Crystal  Space group  System  Theory  Remark  Substitutional energy [eV]
MgNiAu6  P4/mmm  Al substituting for Mg, 1 in 4  PET-OMat-S (machine-learned potential)  -  0.69
Ta2Co  I4/mcm  Ni substituting for Ta, 1 in 16  PBEsol  -  0.63
Ge2Bi2Te5  R3m  Cd_Bi center (site 2 of 2), 1-in-8 replacement  LDA  -  -0.16
Cd4Hg2SSe5  R3  As_Hg center (site 1 of 2), 1-in-4 replacement  r²SCAN  doubtful  2.20
Ni3C  R-3c  Ta substituting for Ni, 1 in 24  PBEsol  -  -0.18
stannite-type Cu2CdGeTe4  -  As_Te center, 1-in-16 replacement  HSE06  doubtful: it includes the strain energy of another functional's geometry  1.13
KGeTe3  P-1  Rb substituting for K, 1 in 6  r2SCAN+SOC  doubtful: it includes the strain energy of another functional's geometry  -0.10
Ni2In3  P-3m1  Cd substituting for Ni, 1 in 12  r²SCAN  -  1.16
Mg2ZrTiN4  P2/m  Nb_Zr center, 1-in-4 replacement  r2SCAN+SOC  doubtful: it includes the strain energy of another functional's geometry  1.20
Ga2AlAs3  C2221  In_Ga center (site 1 of 2), 1-in-8 replacement  PBEsol  doubtful: it relaxed to a cell whose proportions differ from the given one's by over 8%  0.36
Bi3Se4  R-3m  P_Se center (6-fold site), 1-in-16 replacement  PET-MAD-S 1.6 (machine-learned potential)  doubtful: it includes the strain energy of another functional's geometry  0.27
1T-NbS2  P-3m1  Au substituting for Nb, 1 in 9  r2SCAN+D3(BJ)  -  4.73
Sr2Pd4CuSn3  P-4m2  In substituting for Pd (site 1 of 3), 1 in 16  PBEsol  -  0.90
Ti5MnIr6  P2/m  Ta_Ti center (next to 8 Ir and 4 Ti), 1-in-10 replacement  r²SCAN  not the ground state  0.83
LaAuGa2  R-3m  Si_Ga center, 1-in-16 replacement  r²SCAN  -  0.11
Sr2AlNbO6  Fm-3m  Cr_Nb center, 1-in-4 replacement  r²SCAN  doubtful  4.92